DFT results

crystal & symmetry & system & functional & remark & result \\
\hline
the (118)[1-10] symmetric tilt grain boundary in C11b WSi2 & - & - & r²SCAN & - & minimum Si-Si distance 2.39 Å; minimum Si–W separation 2.37 Å; minimum W-W distance 3.09 Å \\
the aqueous equilibrium [CeF3(H2O)3] ⇌ [CeF3(OH)]⁻ + 2 H2O + H⁺ & - & - & PBE0-D3(BJ)/SMD//B3LYP-D4 with no outer waters and a literature proton hydration energy & the same calculation in ωB97M-V/SMD missed its lab check; the method's mean absolute error on like measurements is 4.1 log units & acidity constant pK_a at 25 °C 13.9 \\
cubic yttrium oxide & Ia$\bar{3}$ & B-on-O substitution (B$_{O}$) & r²SCAN with HSE06 band edges & an unsure finite-size correction; a charge may not be stable & zero-phonon line for electron capture in charge state +4 3.04 eV; reorganization energy for electron capture by the q = +4 defect 1.48 eV; FWHM at 300 K of the luminescence from electron capture by a centre of charge +4 0.68 eV \\
gas-phase ion-pair formation e⁻ + AlH2(nBu) → AlH(nBu)⁺ + H⁻ + e⁻ & - & - & CCSD(T)//ωB97X-D3(BJ) & not checked against measurements & thermochemical onset at 0 K 8.86 eV \\
hydrogenated amorphous silicon carbide (a-SiC:H, 42 at.% H, Si$_{40}$C$_{44}$H$_{60}$ cell) & - & one NO molecule, lowest-energy site in one cell, centered 2.46 Å from the nearest atom of the pristine glass, shortest contact O–H 2.46 Å & r²SCAN on r²SCAN+rVV10 geometries & not checked against measurements; the glass is a bond-switching model; the search can miss sites where the gas takes an electron or reacts & E$_{sol}$ (vs. free gas, < 0 if bound) -0.07 eV \\
gas-phase dissociative ionization e⁻ + InMe(AsH3) → InMe⁺ + AsH3 + 2 e⁻ & - & - & ωB97M-V//ωB97X-D3(BJ) & not checked against measurements & thermochemical onset at 0 K 7.51 eV \\
wurtzite AlN with B on 16.7% of the cation sites & - & (0001) film at +3% biaxial strain, one quasi-random Al40B8N48 cell & LDA & not checked against measurements & ε$_{⊥}$(0) relative to c at fixed strain 10.02; ε$_{33}$^S (static) 10.94 \\
HF adsorbed on fluorinated bixbyite In2O3(111), with 3.4 bridging F per nm² & - & coverage 0.56 per nm², intact & HSE06-D3//r²SCAN+rVV10 & not checked against measurements; partly dissociated, with a bond stretched by over 18%; at best metastable, as a reacted form is lower in r2SCAN+rVV10; a bond of the surface opens & binding energy to the surface (negative if bound) -1.09 eV \\
P21/c monoclinic phase of Hf$_{0.5}$Zr$_{0.5}$O$_{2}$ with Ge dopants occupying 6.25% of cation sites & - & on a (111) polar-phase template at +1% epitaxial strain, in its own energetically favored orientation, one Hf$_{15}$Zr$_{15}$Ge$_{2}$O$_{64}$ quasirandom configuration & HSE06 on r²SCAN+rVV10 geometries & not checked against measurements; the monoclinic phase is strongly distorted & theoretical energy gap (counting any defect levels) 5.7 eV \\
a free-standing (110) film of 5 cation layers cut from tetragonal (P42/nmc) Hf0.5Zr0.5O2 & - & indexed on a 3.6 × 3.6 × 5.2 Å cell, Hf and Zr in alternate planes, bare & r²SCAN on r²SCAN+rVV10 geometries & not checked against measurements & relative energy of the parent bulk polymorph, referenced to bulk monoclinic P21/c 114.1 meV per cation \\
low-density amorphous InGaZnO$_{4}$ (5.53 g/cm³) & - & O atom (bonded to 2 Ga and 1 Zn; 3.77 Å from the defect) at interstitial H (charge +1; as a hydroxyl; nearest metals Zn at 2.5 Å, In at 2.6 Å, Zn at 2.6 Å, Ga at 2.7 Å and Zn at 2.9 Å) & r²SCAN & such values missed their lab check; a learned potential made the glass; the structure isn't a minimum in HSE06; includes a lasting rearrangement of the glass & ¹⁷O quadrupolar coupling constant C_Q 6.24 MHz; η$_{Q}$ 0.30 \\
cubic Si (silicon) & Fd$\bar{3}$m & platinum impurity on a silicon site at a pure-edge Lomer dislocation, Burgers vector 1/2⟨110⟩, line along ⟨110⟩, glide plane (001), core structure: 5/7 ring, one defect per 15.4 Å of line & HSE06 on r²SCAN geometries & not checked against measurements; the crystal between the cell's cores is strongly sheared & most stable charge state at the dislocation core with the Fermi level at mid-gap 0.00 e; equilibrium charge state q in the bulk for E$_{F}$ = E$_{VBM}$ + E$_{g}$/2 0.00 e; +2/+1 charge-state transition energy in the bulk crystal, away from the dislocation, referenced to the bulk valence band edge 0.07 eV; +1/0 charge-state transition energy in the bulk crystal, away from the dislocation, referenced to the bulk valence band edge 0.35 eV; 0/-1 charge-state transition energy in the bulk crystal, away from the dislocation, referenced to the bulk valence band edge 0.88 eV \\
Mo(110), with half a layer of O in threefold hollows (2×1) & - & surface Mo atom (bonded to 2 O and 10 Mo, and to I of the adsorbate; 1.1 Å below the adsorbate-free surface's top heavy atom) beside intact adsorbed EtI, coverage 0.89 per nm² & PBEsol ΔSCF on r²SCAN+rVV10 geometries & its lab check passed, but had no case like this & E$_{B}$(Mo 3d5/2) (E$_{F}$ = 0, calibrated to one experimental line) 228.27 eV; Mo 3d5/2 binding energy shift relative to the substrate peak 0.37 eV \\
unsaturated bond on a Ge atom bonded to three other Ge atoms, close to the interface of HfO$_{2}$ on Ge(001) & - & 0.7 Å into the Ge from interface 2, the lower (001) face of Ge against HfO2, total charge +1, reaction: Ge-H + H on an anion → bare Ge + H2 & HISS & one path at one site in one model; the end was held apart, and is no minimum; the H2 is bound to the site; not checked against measurements & reaction energy 2.66 eV \\
bond scission of adsorbed CH$_{2}$OH that gives CH$_{2}$* and OH* on the Si-terminated (10$\bar{1}$2) surface of TaSi$_{2}$ & - & - & optB88-vdW//rev-vdW-DF2 & not checked against measurements; the surface itself rearranges & reaction energy relative to isolated adsorbed species, without coadsorbate interactions -1.22 eV \\
gas-phase reaction MoOCl4 + Si(NH2)(OSiH3)3 → Mo(NHSi(OSiH3)3)(OH)Cl4 & - & second reactant: a molecular model of an amino group on oxide; surface modeled: silicon oxynitride & transition-state theory with Eckart tunneling on ωB97M-V//ωB97X-D3(BJ) (ωB97X-V for some structures) & not checked against measurements & log10 per-collision reaction probability (HPL, 100 °C) -27.1; log10 per-collision reaction probability (HPL, 200 °C) -23.0; log10 per-collision reaction probability (HPL, 300 °C) -20.3; log10 per-collision reaction probability (HPL, 400 °C) -18.4 \\
clean Al(111) & - & O atom (in C5MoO5; bonded to C; one of 5 alike) of the adsorbed product of the step Mo(CO)6 → Mo(CO)5* + CO*, 0.91 nm⁻² coverage & PBEsol ΔSCF on r²SCAN+rVV10 geometries & not checked against measurements; the product may have lower forms & O 1s XPS chemical shift (work function of the adsorbate-free surface added) from O bound to C in gas-phase molybdenum hexacarbonyl -2.92 eV \\
reaction Mo((CH3)3CN)2(N(CH3)2)(NH2)* → Mo((CH3)3CN)2(HN(CH3)2)(NH)* on Mo/N-terminated β-Mo2N(001) & - & - & rev-vdW-DF2 & this method missed its lab check & energy barrier for the surface reaction from the adsorbed initial state 2.05 eV \\
gaseous PCl5 & - & name: phosphorus pentachloride & B2GP-PLYP-D3(BJ)//ωB97X-D3(BJ) & not checked against measurements & adiabatic ionization energy (cation is a weakly bound complex of fragments) 9.00 eV; EA_v 1.50 eV; adiabatic EA 2.84 eV; vertical detachment energy (VDE) of the anion 3.82 eV \\
reaction IrO(MeCp)* → Ir(MeCp)* + O* on Ir(211) & - & - & rev-vdW-DF2 & this method puts whole depositions too far uphill & reaction energy relative to isolated adsorbed species, without coadsorbate interactions -0.89 eV \\
ferroelectric lithium tantalate & - & F interstitial (F$_{i}$) & DD-RSH-CAM & a lower state may be missing; the guest may have taken a host atom's site; this method missed its lab check & E(3+/2+) - E$_{VBM}$ 2.14 eV; E$_{CBM}$ - E(3+/2+) 4.48 eV; E(2+/+) - E$_{VBM}$ 2.44 eV; E$_{CBM}$ - E(2+/+) 4.18 eV; E(+/−) - E$_{VBM}$ 3.28 eV; E$_{CBM}$ - E(+/−) 3.35 eV \\
gaseous InF3(py) & - & name: trifluoro(pyridine)indium & ωB97X-D3(BJ) & - & ZPE 2.644 eV \\
initially bare Ge(100), with buckled dimers (p(2×2)), after adsorbing 6.3 HCl per nm² & - & 1.28 nm² cell & r²SCAN+rVV10 & a rebuilt layer, which a real surface needn't reach; this method missed its lab check on level shifts & VBM position of the slab on the absolute vacuum scale -6.10 eV; slab E$_{C}$ relative to the vacuum level -4.57 eV \\
reaction Ru(acac)2(CO)* → Ru(acac)(CO)* + acac* on Ru(10-11) & - & acac: acetylacetonate & r²SCAN+rVV10//rev-vdW-DF2 & this method puts whole depositions too far uphill & reaction energy relative to isolated adsorbed species, without coadsorbate interactions -0.83 eV \\